crystal  symmetry  case  theory  remark  result
tungsten monocarbide  P-6m2  Cu dopant on a C site (CuC)  PBEsol on r2SCAN geometries  not checked against measurements  defect formation energy of dissolved Cu, carbon chemical potential from diamond, Cu from its bulk 6.39 eV
H interstitial near the amorphous Al2O3/amorphous In3GaZn2O8 interface  -  d = 3.6 Å from interface 2 into a-In3GaZn2O8, bonding: 1 O (q = +1), 1 In + 1 Zn (q = -1), EF = VBM of a-In3GaZn2O8, reference: molecular H2  hybrid DFT (HSE06)  one site in one model; not checked against measurements  formation energy of the +1 charge state -3.05 eV; formation energy of the -1 charge state 2.85 eV
bare Ru(0001)  -  HfCl4 adsorbed on a full inhibitor layer of HCOOH (bound by HCOOH → CHO2* + ½ H2; 7.6 per nm²), less one molecule per cell,, 1.57 nm² cell, gas at 10 Pa  transition-state theory on optB88-vdW//r2SCAN+rVV10  not checked against measurements; the inhibitors move aside, over an unknown barrier; with estimated vibrations  log10 of the equilibrium fractional coverage of the molecular (non-dissociated) precursor state at 250 °C, ignoring its reactions 0.0
third intermediate in the aqueous cleavage of the Si-O bond of Si(NHSiH3)2(OH)-OSiH3 (a cluster model of silicon oxynitride) by HF with H3O⁺  -  3 further explicit waters, etchant at 1 mol/L, its parts already together, associative path; at this point: adduct  B3LYP-D4/C-PCM  -  interatomic distance r(Si-O) for the bond to the departing group 1.710 Å; silicon–fluorine distance in the new bond 1.701 Å; angle between the newly formed bond and the leaving-group bond 94 deg